When a Ga atom (bonded to 4 O; 3.48 Å from the defect) at interstitial H (charge -1; as a hydroxyl; nearest metals Ga at 2.6 Å, Ga at 2.6 Å, Zn at 3.1 Å, Zn at 3.1 Å and Zn at 3.2 Å) in amorphous InGaZnO4 (cooled at 3 K/ps) is calculated with LAK on r2SCAN geometries (remark: such values missed their lab check; a learned potential made the glass; metals trap two of the electrons, and in HSE06 such forms are almost never as stable as charge +1; includes a lasting rearrangement of the glass), the C_Q(⁷¹Ga) is 17.9 MHz.